Calculated properties

crystal	space group	case	theory	energy relative to the P21/m order with 30% unlike pairs [meV/atom]
orthorhombic ordered Hf<sub>0.25</sub>Ti<sub>0.75</sub>Si	Pmn2<sub>1</sub>, #31	Pmn21 atomic arrangement with 40% mixed pairs	MACE-MPA-0 (machine-learned potential)	0.245